Computed values

## HFeSe₂ (Pnnm, no. 58), Mg-for-Fe substitution (Mg_Fe), 25% Mg-doped, at a (001) biaxial strain of +0.8% (ordered structure's axes)
DFT (PBEsol) results
total magnetic moment per cell: 3.497 μB
highest spin moment of any atom: 1.172 μB

## Sr₂ZrTiO₆ (I4/m, no. 87), N-for-O substitution (N_O) (6-fold site), 16.7% N doping
mBJ results
total magnetic moment per cell: 1 μB
highest spin moment of any atom: 0.705 μB

## TiSnS2Se2 (P3m1), neutral Se vacancy (next to 3 Ti), 24-atom cell
rev-vdW-DF2 results
remark: doubtful
total magnetic moment per cell: 1.98 μB
highest spin moment of any atom: 0.521 μB

## orthorhombic MgSiN₂, Au-for-Mg substitution (Au_Mg), on 1 of 8 sublattice sites
revTPSS results
remark: doubtful
total magnetic moment per cell: 0.264 μB
highest spin moment of any atom: 0.081 μB